- reaction SiCH3(a) → CH3(a) + Si(a) on NbSi2(10-12) (Si termination): harmonic transition-state theory on r²SCAN+rVV10//rev-vdW-DF2 (remark: the same calculation in rev-vdW-DF2 missed its lab check on barriers; the surface itself rearranges) log10 of the forward rate constant in s⁻¹ (200 °C) -6.2, log10 of the forward rate constant in s⁻¹ (300 °C) -2.9, log10 of the forward rate constant in s⁻¹ (400 °C) -0.6, log10 of the backward rate constant in s⁻¹ (300 °C, per site at unit coverages) -0.3
- F-decorated O vacancy near the interface of amorphous Al2O3 on amorphous InGaZnO4, at a depth of 0.4 Å in amorphous Al2O3 from interface 2: HSE06 (remark: one site in one model) net spin moment (charge state +1) 0.00 μB, length of the F atom's shortest bond, to Al (charge state +1) 1.762 Å, intrinsic atomic orbital (IAO) charge of the F atom (charge state +1) -0.49 e
- SiCl3F* on Si-terminated PtSi(011) (setting with b < a < c): RPBE//rev-vdW-DF2 (remark: the same calculation in rev-vdW-DF2 missed its lab check) adsorption energy (negative if bound) 0.23 eV, formation energy (against HF(g), SiH4(g), HCl(g) and H2(g)) -2.98 eV
- β-silicon nitride, Mg_Si-H_i complex, charge 0, Cs symmetry, atom: the defect's H, with 1 N and 1 Mg as neighbours: r2SCAN bond angle N-H-Mg 73 degrees
- the reaction CH3CC* → CH3C* + C* on Ir(111): harmonic transition-state theory on RPBE//rev-vdW-DF2 (remark: the saddle has no imaginary mode on a rigid slab; the barrier may be too low, as DFT didn't follow the whole path) log10 of the forward rate constant in s⁻¹ (200 °C) 5.1, log10 of the forward rate constant in s⁻¹ (300 °C) 6.4, log10 of the forward rate constant in s⁻¹ (400 °C) 7.4, log10 of the backward rate constant in s⁻¹ (300 °C, per site at unit coverages) 0.8
- wurtzite gallium nitride, B_Ga-H_i complex, charge +1, atom: N with 1 H at 1.01 Å and 3 Ga at 1.94 to 1.95 Å, 1.0 Å from the defect: HSE06 ΔSCF on r²SCAN geometries (remark: such values missed their lab check) core-level N 1s binding-energy shift (relative to the perfect crystal) 1.05 eV
- amorphous SiO2 with 4.1 OH per nm², methoxo(methyl)bis(methylcyclopentadienyl)hafnium adsorbed on a full inhibitor layer of butylphosphonic acid (bound by BuPO3H2 + OH* → PC4H10O3* + H2O; 3.4 per nm²), 1.45 nm² cell: transition-state theory on rev-vdW-DF2//r²SCAN+rVV10 (remark: not checked against measurements; one patch of a glass that a learned potential made; the slab has a lower form; with estimated vibrations) Arrhenius activation energy of molecular desorption (250 °C) 0.73 eV, log10 of the rate constant of molecular desorption in s⁻¹ (150 °C) 10.0, log10 of the rate constant of molecular desorption in s⁻¹ (250 °C) 11.7, log10 of the rate constant of molecular desorption in s⁻¹ (350 °C) 12.8
- amorphous In-Ga-Zn-O (In:Ga:Zn = 4:2:3), O atom (bonded to 2 In, 1 Ga and 1 Zn at 1.90 to 2.17 Å), pristine, quenched model 1: r²SCAN with semicore states (remark: such values missed their lab check; a learned potential made the glass) quadrupole coupling C_Q of ¹⁷O 1.69 MHz